Computed values

Q: What does r²SCAN give for trigonal AlCd$_{4}$S$_{12}$Zn$_{7}$ in P3m1 (far pair)?
A: The calculated largest gap near E$_{F}$ is 1.788 eV and the calculated ε(lowest unoccupied) − ε(highest occupied) is 0.000 eV.

Q: What does HSE give for the V$_{O}^{0}$ defect (site 2 of 2) in rhombohedral LaO$_{6}$Y$_{3}$ in R3 (30-atom cell)?
A: The calculated largest gap near E$_{F}$ is 3.322 eV and the calculated ε(lowest unoccupied) − ε(highest occupied) is 1.900 eV.

Q: What does HSE give for the N$_{S}$ defect in tetragonal Be$_{2}$STe in I$\bar{4}$2d (1 in 8)?
A: The calculated largest gap near E$_{F}$ is 2.705 eV and the calculated ε(lowest unoccupied) − ε(highest occupied) is 0.000 eV.

Q: What does optPBE-vdW give for a neutral Ge vacancy (site 3 of 6) in Sn2Ge6SeTe7 in P1 (32-atom cell)?
A: The calculated largest gap near E$_{F}$ is 0.426 eV and the calculated ε(lowest unoccupied) − ε(highest occupied) is 0.000 eV.